Computed values

At the GGA-PBEsol level, monoclinic AlBN2 (space group Cm, No. 8) shows a shortest distance between two atoms of 1.496 Å.

At the GGA-PBEsol level, cubic Mo6RuNi (space group Pm-3, No. 200) shows a lattice constant a of 4.882 Å.

According to GGA-PBEsol, a Se substitutional on N (Se_N) (site 3 of 4) in monoclinic Sc5AlN6 (space group P2/m, No. 10) (1 in every 12 substituted) has a calculated gap between filled and empty levels of 0.000 eV.

At the LDA level, an ultrathin sheet of trigonal HfSSe (space group P3m1, No. 156) (layer count 2) (remark: doubtful) shows an ionization potential of 5.85 eV.

At the GGA-PBEsol level, Ga3AlN4 (space group P-43m) shows a calculated widest gap near the Fermi level of 2.321 eV and a calculated gap between filled and empty levels of 2.321 eV. As measured, Al0.25Ga0.75N (alloy, amorphous) has an optical gap of 4.1 eV (film, from transmission cutoff near 300 nm, UV-visible transmission).

According to r²SCAN, a Sb substitutional on Ge (Sb_Ge) (7-fold site) in orthorhombic Pt5NiGe3Si (space group Amm2, No. 38) (1 in every 9 substituted) has a substitution energy of 0.60 eV.

According to r²SCAN, La2Si2O7 (space group P21/m) has a lattice constant a of 5.125 Å, a lattice constant b of 8.666 Å, a lattice constant c of 7.614 Å and a β of the conventional cell of 105.5 °.

According to GGA-PBE, tetragonal HfCoNiSi2 (space group I-4m2, No. 119) has a lattice constant a of 3.733 Å, a lattice constant c of 9.702 Å, a density of 8.654 g/cm³, a mean distance to the nearest neighbour of 2.382 Å and a shortest distance between two atoms of 2.257 Å.

According to LDA, monoclinic ordered Sn0.5Ge0.5Se0.75Te0.25 (space group Pm, No. 6) has a volume of 24.4 Å³ per atom.

According to GGA-PBE, tetragonal MoGeSi (space group I4mm, No. 107) has a density of states within about 0.4 eV of the Fermi level of 0.191 states/eV per atom.

According to GW (G0W0@PBE), rhombohedral ordered NaTa0.5Nb0.5S3 (space group R3, No. 146) has a calculated band gap of 1.63 eV.

At the r²SCAN level, a tetragonal Al3PAs2(100) slab (space group I-4m2, No. 119) (thickness t = 4.0 Å) shows an ionization potential of 5.98 eV.

At the GGA-PBEsol level, trigonal MoSi3C4 (space group P3m1, No. 156) shows a lowest optical phonon at the zone centre (negative if imaginary) of 75.37 cm⁻¹.

According to PBE+D3(BJ), a neutral S vacancy (next to 1 Hf and 2 Ta) in HfTaS2Se2 (space group Pm) (24-atom cell, from the pure elements) has a formation energy of 3.24 eV.

At the HSEsol level, Cu4BiSb3S8 (space group Pm) (remark: doubtful: it includes the strain energy of another functional's geometry) shows an energy of mixing from CuBiS2 and CuSbS2 in the Pnma structure of 1.420 meV/atom.

According to GGA-PBEsol, a neutral Ge-on-Sn antisite defect (Ge_Sn) in orthorhombic ordered Sn0.5Ge0.5O2 (space group Pnc2, No. 30) (supercell size: 24 atoms) has a calculated widest gap near the Fermi level of 1.057 eV and a calculated gap between filled and empty levels of 1.057 eV.

At the GGA-PBEsol level, orthorhombic ordered Cd0.5Hg0.5ZnPBr (space group Pmm2, No. 25) shows a lattice constant a of 4.081 Å, a lattice constant b of 8.714 Å, a lattice constant c of 5.809 Å, a density of 5.349 g/cm³, a mean distance to the nearest neighbour of 2.430 Å and a mean distance from Br to its 2 nearest neighbours of 2.678 Å.

According to GGA-PBEsol, a monoclinic Ag2CuSn(010) slab (space group P21/m, No. 11) (thickness t = 4.5 Å) has a density of states within about 0.2 eV of the Fermi level of 0.433 states/eV per atom.

According to LAK, wurtzite indium nitride (space group P63mc, No. 186) has a calculated band gap of 0.41 eV. In the lab, it shows a band gap of 0.7 eV (approximate).

According to GGA-PBEsol, a β-gallium(III) oxide(100) slab (space group C2/m, No. 12) (thickness t = 17.9 Å) has a calculated band gap of 2.21 eV. As measured, bulk Ga2O3 (β, C2/m) has an optical gap of 4.7 eV (single crystal, (100) face, UV transmission).

At the GGA-PBEsol level, orthorhombic Mo2WO9 (space group Cmmm, No. 65) shows a shear modulus (Hill average) of 110.3 GPa, a Young's modulus (Hill average) of 273.7 GPa and a highest zone-centre vibration of the computed cell of 935.2 cm⁻¹.

At the GGA-PBEsol level, a neutral N vacancy in Nb6CN2 (space group P-3m1) (36-atom cell) shows a mean outward shift of the defect site's first shell of neighbours of 0.023 Å and a largest shift of a host atom of 0.027 Å.

According to revTPSS, an As substitutional on S (As_S) in a sheet of MoSSe (x_As = 25%) (remark: doubtful) has a net spin moment of the cell of 0.274 μB and a largest spin moment on one atom of 0.055 μB.

At the r²SCAN level, a neutral N monovacancy (V_N) (site 2 of 2) in β-germanium nitride (28-atom host supercell, N-rich regime) (remark: doubtful: it includes the strain energy of another functional's geometry) shows a formation energy of 3.22 eV.